First-principles data

compound  symmetry  case  theory  DOS near E<sub>F</sub> (about ±0.2 eV) [states/eV per atom]
HfSe  -  (11-20) film, about 9 Å thick, with Te for the outermost Se  LDA+SOC  0.659
ScVGe<sub>2</sub>Si<sub>2</sub>(010) slab  Amm2, orthorhombic  7.3 Å film  PBE  0.771
SrCu<sub>2</sub>Sb<sub>2</sub>(100) slab  P4/nmm, tetragonal  9.1 Å film  r²SCAN  0.420
MnP-type CrP  -  -  r²SCAN  0.783